[rev-vdW-DF2] HCOO(ads) on F-precovered Ir(111) with an F areal density of 13.6 × 10^14 cm⁻², periodic surface cell of 1.03 square nanometres: shortest bond from adsorbate O to surface Ir = 2.03 Å, O-C bond length within the adsorbate = 1.27 Å, C-H bond length within the adsorbate = 1.10 Å